Simulation summary

When trigonal strontium nickel fluoride Sr2NiF6 (No. 164) is calculated with r2SCAN, the formation energy per atom is -3.53 eV/atom.

When triclinic Ga2CdSe2Te2 (No. 1) is calculated with r2SCAN, the lattice parameter a is 5.988 angstrom, the unit-cell parameter b is 6.057 angstrom and the unit cell dimension c is 7.009 angstrom.

We ran r²SCAN+rVV10 on Zn_Pt in tetragonal W-Rh-Pt-Ni compound WRhPtNi (No. 119) (1 in every 8 substituted) and found that its ΔE_sub is 0.90 eV.

When rhombohedral Sr-Mg-Rh compound SrMg2Rh (11-20) (No. 160) (11.5-Å-thick slab) is calculated with LDA, the density of electronic states g(E) within roughly 0.2 eV on either side of the Fermi level is 0.568 states/eV per atom.

When orthorhombic Sc-Rh-Ga compound ScRh6Ga5 (010) (No. 65) (6.4-Å-thick slab) is calculated with HSE06 (remark: doubtful: it includes the strain energy of another functional's geometry), the γ_surf is 1.68 J m⁻².

When I substituting for S in TaSnSSe3 (P3m1) (1 in 4) is calculated with LDA (remark: doubtful: the average over energy may be far from the value at the Fermi level itself, and can even change the other way), the density of electronic states g(E) within roughly 0.4 eV on either side of the Fermi level is 0.317 states/eV per atom.

We ran r²SCAN+rVV10 on neutral Pd_Ge (site 1 of 3) in tetragonal lanthanum palladium titanium germanide La2Pd3TiGe4 (No. 115) (30-atom supercell, referenced to the pure elements) and found that its defect formation enthalpy ΔHf is 0.49 eV.

We ran r²SCAN+SOC on monoclinic ordered Ta0.5Nb0.5Ge2 (110) (No. 12) (9.4-Å-thick slab) and found that its work function is 4.80 eV.

We ran SOGGA on the (110) surface of Fe2HfF8 (I-42m) (3.5 Å film) (remark: doubtful: the run may have ended in a false, metastable or unconverged electronic or spin state) and found that its ionization energy is 6.28 eV.

We ran HSE06 on Ir_Pt in tetragonal Ru-Pt-Ga compound Ru2PtGa4 (No. 139) (1 in every 4 substituted) (remark: doubtful: it includes the strain energy of another functional's geometry) and found that its ΔE_sub is -0.12 eV.

When orthorhombic Sc2Se2Te (100) (No. 71) (7.8-Å-thick slab) is calculated with HSE06, the calculated bandgap is 1.60 eV.

We ran r2SCAN on Zn_Au in hexagonal Ba-Au-Cu compound BaAuCu (No. 187) (1 in every 8 substituted) and found that its lattice parameter a is 4.520 angstrom, its unit cell dimension c is 4.499 angstrom, its average bond length at the dopant site (3 nearest neighbors) is 2.514 angstrom and its volume change per atom is 0.012 %.

When monoclinic hafnium zirconium platinum selenide HfZrPtSe6 (No. 8) is calculated with rVV10, the formation energy per atom is -0.94 eV/atom.

We ran optB88-vdW on monoclinic ordered Sn0.5Si0.4Ge0.1 (No. 8) and found that its density of electronic states g(E) within roughly 0.4 eV on either side of the Fermi level is 0.097 states/eV per atom.

When neutral H_i in hexagonal lanthanum nickel silicide LaNi6Si4 (No. 187) (33-atom supercell, referenced to the pure elements) is calculated with optPBE-vdW (remark: doubtful: it includes the strain energy of another functional's geometry), the defect formation enthalpy ΔHf is 0.75 eV.

We ran r2SCAN on monoclinic Ga3P2As (No. 12) and found that its V/N is 21.2 A^3/atom.

We ran PBEsol on a slab model of the (110) surface of Ca-Y-Ir compound CaYIr (~7 Å thick) and found that its electron affinity χ is 3.09 eV.

When tetragonal Rh-Al compound Rh5Al (No. 123) is calculated with r²SCAN+SOC, the density of electronic states g(E) within roughly 0.2 eV on either side of the Fermi level is 1.062 states/eV per atom.

We ran PBEsol+D3(BJ) on neutral Va_Cd (site 1 of 2) in triclinic cadmium tin selenide CdSnSe2 (No. 2) (24-atom supercell, referenced to the pure elements) (remark: doubtful: it includes the strain energy of another functional's geometry) and found that its defect formation enthalpy ΔHf is 1.25 eV.

We ran HSE03 on HfTaNb2Ni4Si8 (I4mm) (remark: doubtful: it includes the strain energy of another functional's geometry) and found that its mixing enthalpy with respect to P4mm HfNbNi2Si4 and P4mm TaNbNi2Si4 is 2.208 meV/atom.

When Si_Ga in hexagonal Ba-Pd-Ga compound BaPd3Ga2 (No. 191) (1 in every 12 substituted) is calculated with r2SCAN, the lattice parameter a is 5.833 angstrom, the unit cell dimension c is 3.915 angstrom, the average bond length at the dopant site (6 nearest neighbors) is 2.495 angstrom and the volume change per atom is -0.114 %.

We ran LDA on B2 UAs (110) (14.6-Å-thick slab) and found that its density of electronic states g(E) within roughly 0.2 eV on either side of the Fermi level is 2.906 states/eV per atom, its spin polarisation near the Fermi level is 76.13 % and its largest single-site spin moment (m_max) is 2.368 μB.

When the (100) surface of In4GaTe5 (Immm) (8.6 Å film) is calculated with HSE06, the work function is 4.50 eV.

When tetragonal Er-Au compound ErAu4 (No. 87) is calculated with BEEF-vdW (remark: doubtful: it includes the strain energy of another functional's geometry), the formation energy per atom is -0.48 eV/atom.